According to PBEsol, a neutral titanium-on-tungsten antisite defect in zirconium titanium tungsten silicide (Zr3TiWSi3) in P-6c2 (32-atom cell, chemical potentials of the pure elements) has a defect formation energy of -1.0 eV.
At the PBEsol level, neutral interstitial yttrium in yttrium lutetium fluoride (YLuF6) in Fm-3m (32-atom cell, chemical potentials of the pure elements) shows a defect formation energy of 3.0 eV.
According to PET-MAD-S 1.6 (machine-learned potential), a neutral missing palladium atom (11-fold site) in palladium tin germanide (Pd5SnGe) in P4/mmm (28-atom cell, chemical potentials of the pure elements) has a defect formation energy of 1.4 eV.
At the PBEsol level, a neutral copper-on-nickel antisite defect in NiCuAl3 intermetallic in R3m (35-atom cell, chemical potentials of the pure elements) shows a defect formation energy of 0.6 eV.
According to PET-OMAD-S (machine-learned potential), a neutral missing molybdenum atom in Zr2MoAu intermetallic in P4/mmm (32-atom cell, chemical potentials of the pure elements) has a defect formation energy of 1.4 eV.
According to MS2, neutral interstitial oxygen in magnesium cadmium indium oxide (MgCdIn4O8) in C2/m (28-atom cell, chemical potentials of the pure elements) (remark: doubtful: it includes the strain energy of another functional's geometry) has a defect formation energy of 1.2 eV.
According to rVV10, a neutral nickel-on-iridium antisite defect in CaIrNi intermetallic in C2/m (36-atom cell, chemical potentials of the pure elements) (remark: doubtful: it includes the strain energy of another functional's geometry) has a defect formation energy of 0.4 eV.
According to AM05, a neutral Sb vacancy (next to 4 In) in In2Al3As3Sb2 in Imm2 (50-atom cell, from the pure elements) (remark: doubtful: it includes the strain energy of another functional's geometry) has a defect formation energy of 0.9 eV.